Simulation summary

With DFT-r2SCAN, we obtain for the Σ29 (423)[11-2] symmetric tilt grain boundary in fcc Au a shortest Au-Au distance of 2.72 Å.